Compound & Space group & System & Theory & Remark & Result \\
\hline
CuTaS3 & #62 & - & r2SCAN + spin-orbit coupling & The undoped crystal's own electrons and holes change the coefficient by 10 μV/K or more up to 10¹⁹ per cm³ at 600 K and up to 10²⁰ at 900 K, and the second set's often at heavier doping and lower temperature too. Those values, of which some even have their sign reversed, hang on the gap, and on giving electrons and holes the same relaxation time. r2SCAN usually makes a gap too narrow. HSE06 gives these bands a gap of 1.15 eV & 300 K intrinsic carrier concentration 9.7e+14 per cm³; 600 K intrinsic carrier concentration 1e+18 per cm³; 900 K intrinsic carrier concentration 1.3e+19 per cm³ \\
half-Heusler TiIrAs & - & - & hybrid DFT (HSE06) & - & electronic contribution to the dielectric constant 15.2; index of refraction (n) 3.90; optical birefringence 0.000; normal-incidence reflectivity from ε∞ 0.350; high-frequency polarizability α∞ 10.1 Å³ per formula unit \\
InNb3O9 & P21 & - & DFT (r2SCAN) & signs depend on the cell's orientation & ionic part of the EO coefficient r22 14.3 pm/V; ionic part of the EO coefficient r43 -6.49 pm/V; ionic part of the EO coefficient r12 4.73 pm/V; ionic part of the EO coefficient r32 3.10 pm/V; ionic part of the EO coefficient r61 -1.50 pm/V; ionic part of the EO coefficient r63 -1.28 pm/V \\
Cu2ZnSiSeS3 & #8 & holes & HSE06 + spin-orbit coupling & - & (PF/τ)_max (300 K) 19 ×10¹⁰ W/(m K² s); (PF/τ)_max (600 K) 50 ×10¹⁰ W/(m K² s); (PF/τ)_max (900 K) 75 ×10¹⁰ W/(m K² s) \\